Calculated properties

SevenNet-l3i5 (machine-learned potential) run on Ag2HfWO6 in R3 (remark: without LO-TO splitting) finished: top zone-centre optical mode = 730 cm⁻¹